DFT results

Crystal & System & Theory & Remark & Result \\
\hline
amorphous In-Ga-Zn oxide (In:Ga:Zn = 1:4:1) & Zn atom (bonded to 5 O and 1 H; to 5 O without the defect; 1.91 Å from the defect) at interstitial H (charge -1; as H on metal; nearest metals Ga at 1.7 Å, Zn at 1.9 Å, Ga at 2.5 Å, Ga at 2.6 Å and Ga at 3.2 Å) & r2SCAN & such values missed their lab check; a learned potential made the glass; usually not the lowest form at this charge & ⁶⁷Zn quadrupole coupling constant (C_Q) 9.5 MHz; electric field gradient asymmetry parameter 0.42 \\
amorphous mixed oxide of indium, gallium and zinc in the atomic proportions 1:1:2 & Zn atom (bonded to 4 O at 1.91 to 2.06 Å) (the lower in coupling of 2 such), melt-quench model no. 7, without defects & r²SCAN with semicore states & such values missed their lab check; a learned potential made the glass; the sign means little, as η is near 1 & ⁶⁷Zn quadrupole coupling constant (C_Q) 21.0 MHz \\
amorphous In-Ga-Zn oxide (In:Ga:Zn = 1:3:2) & Zn atom (bonded to 4 O; 3.55 Å from the defect) at interstitial H (charge -1; as a hydroxyl; nearest metals Ga at 2.4 Å, Zn at 2.5 Å, In at 2.6 Å, Zn at 2.8 Å and Zn at 2.8 Å) & HSE06 on r²SCAN geometries & such values missed their lab check; a learned potential made the glass; metals trap two of the electrons, and in HSE06 such forms are almost never as stable as charge +1 & ⁶⁷Zn quadrupole coupling constant (C_Q) 18.8 MHz \\
amorphous mixed oxide of indium, gallium and zinc in the atomic proportions 5:1:6 & Zn atom (bonded to 3 O; to 4 O without the defect; 1.67 Å from the defect) at an O vacancy with one H 2.7 Å away (charge -1; as H on metal; the missing O was bonded to 1 In, 1 Ga and 1 Zn; the metals nearest to the vacant site are Ga at 1.6 Å, Zn at 1.7 Å, In at 2.3 Å, Zn at 3.2 Å and Zn at 3.7 Å) & LAK on r²SCAN geometries & such values missed their lab check; a learned potential made the glass; it may ionize in a larger cell; metals trap two of the electrons, and in HSE06 such forms are almost never as stable as charge +1 & ⁶⁷Zn quadrupole coupling constant (C_Q) 10.9 MHz \\
In-Zn-O in the amorphous phase (In:Zn at. ratio 5:1) & Zn atom (bonded to 4 O; 3.72 Å from the defect) at interstitial H (charge -1; as H on metal; nearest metals In at 1.8 Å, In at 2.3 Å, In at 2.5 Å, In at 3.1 Å and In at 3.1 Å) & HSE06 on r²SCAN geometries & such values missed their lab check; a learned potential made the glass; usually not the lowest form at this charge; includes a lasting rearrangement of the glass & ⁶⁷Zn quadrupole coupling constant (C_Q) 18.6 MHz \\
Ga-Zn-O in the amorphous phase (Ga:Zn at. ratio 1:2) & Zn atom (bonded to 4 O at 1.96 to 2.08 Å), melt-quench model no. 4, without defects & LAK on r²SCAN geometries & such values missed their lab check; a learned potential made the glass; the sign means little, as η is near 1 & ⁶⁷Zn quadrupole coupling constant (C_Q) -23.1 MHz \\
amorphous mixed oxide of indium, gallium and zinc in the atomic proportions 2:1:2 & Zn atom (bonded to 4 O at 1.93 to 2.18 Å), melt-quench model no. 5, without defects & LAK on r²SCAN geometries & such values missed their lab check; a learned potential made the glass & ⁶⁷Zn quadrupole coupling constant (C_Q) -19.2 MHz \\
amorphous In-Zn oxide (In:Zn = 2:1) & Zn atom (bonded to 4 O and 1 H; to 4 O without the defect; 1.80 Å from the defect) at an O vacancy holding one H (charge +1; as H on metal; the missing O was bonded to 2 In and 1 Zn; nearest metals Zn at 1.8 Å, In at 2.1 Å, In at 2.6 Å, In at 3.7 Å and Zn at 3.8 Å) & r2SCAN & such values missed their lab check; a learned potential made the glass; includes a lasting rearrangement of the glass & ⁶⁷Zn quadrupole coupling constant (C_Q) 19.3 MHz; electric field gradient asymmetry parameter 0.45 \\
In-Zn-O in the amorphous phase (In:Zn at. ratio 1:3) & Zn atom (bonded to 4 O at 1.96 to 2.09 Å), melt-quench model no. 5, without defects & LAK on r²SCAN geometries & such values missed their lab check; a learned potential made the glass & ⁶⁷Zn quadrupole coupling constant (C_Q) 18.9 MHz \\
In-Zn-O in the amorphous phase (In:Zn at. ratio 1:2) & Zn atom (bonded to 5 O; 3.44 Å from the defect) at interstitial H (charge +1; as a hydroxyl; nearest metals Zn at 2.5 Å, Zn at 2.6 Å, Zn at 2.6 Å, Zn at 2.7 Å and Zn at 2.9 Å) & r2SCAN & such values missed their lab check; a learned potential made the glass & ⁶⁷Zn quadrupole coupling constant (C_Q) -11.7 MHz; electric field gradient asymmetry parameter 0.60 \\
amorphous In-Ga-Zn oxide (In:Ga:Zn = 5:1:3) & Zn atom (bonded to 4 O; 3.48 Å from the defect) at interstitial H (charge -1; as a hydroxyl; nearest metals Zn at 2.6 Å, Zn at 2.6 Å, In at 2.6 Å, In at 2.6 Å and Ga at 2.7 Å) & HSE06 on r²SCAN geometries & such values missed their lab check; a learned potential made the glass; metals trap two of the electrons, and in HSE06 such forms are almost never as stable as charge +1; includes a lasting rearrangement of the glass & ⁶⁷Zn quadrupole coupling constant (C_Q) -9.0 MHz \\
InGaZnO₄ quenched into the amorphous state at 270 K ps⁻¹ & Zn atom (bonded to 4 O; 3.52 Å from the defect) at an O vacancy with one H 4.6 Å away (charge +1; as H on metal; the missing O was bonded to 1 In and 3 Zn; the metals nearest to the vacant site are Zn at 1.9 Å, Zn at 2.3 Å, In at 2.6 Å, Zn at 2.9 Å and Ga at 3.2 Å) & HSE06 on r²SCAN geometries & such values missed their lab check; a learned potential made the glass; includes a lasting rearrangement of the glass & ⁶⁷Zn quadrupole coupling constant (C_Q) -9.4 MHz \\
Ga-Zn-O in the amorphous phase (Ga:Zn at. ratio 1:5) & Zn atom (bonded to 4 O; 3.61 Å from the defect) at an O vacancy (charge 0; the missing O was bonded to 1 Ga and 2 Zn; nearest metals Ga at 1.5 Å, Zn at 1.5 Å, Zn at 2.2 Å, Zn at 3.2 Å and Zn at 3.6 Å) & HSE06 on r²SCAN geometries & such values missed their lab check; a learned potential made the glass & ⁶⁷Zn quadrupole coupling constant (C_Q) -27.8 MHz \\
amorphous mixed oxide of indium, gallium and zinc in the atomic proportions 1:1:4 & Zn atom (bonded to 4 O at 1.91 to 2.07 Å), melt-quench model no. 6, without defects & r²SCAN with semicore states & such values missed their lab check; a learned potential made the glass & ⁶⁷Zn quadrupole coupling constant (C_Q) 21.4 MHz \\
amorphous Ga-Zn oxide (Ga:Zn = 1:1) & Zn atom (neighbours O at 1.95, 1.99, 2.00 and 2.24 Å; nearest metal Zn at 2.76 Å; 3.96 Å from the defect) at an O vacancy (charge +2; the missing O was bonded to 2 Ga and 2 Zn; nearest metals Ga at 1.9 Å, Zn at 2.2 Å, Zn at 2.3 Å, Ga at 3.3 Å and Zn at 3.6 Å) & HSE06 on r²SCAN geometries & such values missed their lab check; a learned potential made the glass; includes a lasting rearrangement of the glass; the sign means little, as η is near 1 & ⁶⁷Zn quadrupole coupling constant (C_Q) 24.7 MHz; electric field gradient asymmetry parameter 0.93 \\
Ga-Zn-O in the amorphous phase (Ga:Zn at. ratio 2:1) & Zn atom (bonded to 4 O; 3.81 Å from the defect) at an O vacancy (charge 0; the missing O was bonded to 3 Ga; nearest metals Ga at 1.3 Å, Ga at 1.8 Å, Ga at 2.9 Å, Zn at 3.4 Å and Ga at 3.5 Å) & LAK on r²SCAN geometries & such values missed their lab check; a learned potential made the glass; includes a lasting rearrangement of the glass & ⁶⁷Zn quadrupole coupling constant (C_Q) -16.7 MHz \\